Calculated properties

PBEsol run on PdIn2, (010) surface slab, about 7 Å thick ({100} on the underlying tetragonal axes), with Ga for the outermost In finished: mean nearest-neighbour (NN) spacing = 2.668 Å, vertical distance between the top and bottom atoms = 4.895 Å, substituent–host NN distance in the slab = 2.805 Å
PBE run on In3AlP3Sb [No. 38], neutral aluminum antisite on the antimony site, 32-atom cell finished: calculated energy separation between the highest filled and lowest empty states = 0.000 eV
PBEsol run on In4Bi3P [No. 107] finished: density = 8.395 g cm⁻³, mean nearest-neighbour (NN) spacing = 2.865 Å, lattice constant a = 6.751 Å, c-axis lattice parameter = 9.698 Å, mean interatomic distance between bismuth and its 4 nearest neighbouring atoms = 3.074 Å, mean interatomic distance between phosphorus and its 4 nearest neighbouring atoms = 2.740 Å
PBEsol run on ordered In0.5Al0.5N [No. 156], (11-20) surface, 5.0 Å film finished: surface formation energy = 1.68 J m-2
rev-vdW-DF2 run on FeVTe4 [No. 187], neutral tellurium-site vacancy (next to 3 V), 24-atom cell finished: mean radial displacement of the defect's first coordination shell (positive outward) = 0.477 Å, largest displacement of a host atom = 1.657 Å
vdW-DF run on LiYCu4 [F-43m], Ag substituting for Cu, 1 in 16 finished: N(E) within ~0.4 eV of EF = 0.501 states/eV per atom
PBE run on CrB-type YSi, (100) surface, 4.3 Å film finished: N(E) within ~0.2 eV of EF = 0.663 states/eV per atom
r2SCAN run on W2AlN [No. 194], carbon atom occupying a nitrogen lattice site, 1 in 8 finished: N(E) within ~0.4 eV of EF = 0.519 states/eV per atom